Crystal & Symmetry & Theory & Remark & Result \\
\hline
monoclinic RbVF$_{4}$·2H$_{2}$O & C2/c & hybrid DFT (HSE06) & - & calculated least direct gap 3.73 eV \\
BiIrS & Pca21 & hybrid DFT (HSE06) & - & calculated least direct gap 1.69 eV; calculated band gap with spin-orbit coupling 1.20 eV; calculated least direct gap with spin-orbit coupling 1.58 eV \\
monoclinic KNa$_{2}$ZrF$_{8}$ & P2/m & hybrid DFT (HSE06) & - & calculated least direct gap 4.24 eV \\
CsErGeTe3 & P21/m & hybrid DFT (HSE06) & 4f levels left out & calculated least direct gap 1.25 eV; calculated band gap with spin-orbit coupling 0.98 eV; calculated least direct gap with spin-orbit coupling 1.05 eV \\
orthorhombic SrNdCuSe$_{3}$ & Cmcm & hybrid DFT (HSE06) & 4f levels left out & calculated least direct gap 2.04 eV \\
SrMoSbO6 & P-31c & hybrid DFT (HSE06) & - & calculated least direct gap 1.94 eV \\
triclinic Li$_{2}$V$_{2}$F$_{7}$ & P$\bar{1}$ & r2SCAN+U & - & calculated least direct gap 0.16 eV \\
monoclinic Ca$_{2}$(Cl$_{2}$)(SO$_{4}$)$_{2}$ & C2/m & hybrid DFT (HSE06) & - & calculated least direct gap 3.97 eV; calculated band gap with spin-orbit coupling 3.89 eV \\
monoclinic BiPaS$_{4}$ & P2/m & hybrid DFT (HSE06) & - & calculated least direct gap 2.65 eV; calculated band gap with spin-orbit coupling 2.23 eV; calculated least direct gap with spin-orbit coupling 2.40 eV \\
monoclinic V$_{3}$O$_{5}$F & C2/m & hybrid DFT (HSE06) & - & calculated least direct gap 0.75 eV \\
monoclinic Cd$_{2}$ZnAsI$_{3}$ & Pm & r2SCAN+rVV10 & - & calculated least direct gap 1.43 eV; calculated band gap with spin-orbit coupling 1.39 eV \\
triclinic Na$_{2}$AgSrF$_{8}$ & P$\bar{1}$ & DFT (r2SCAN) & - & calculated least direct gap 0.43 eV \\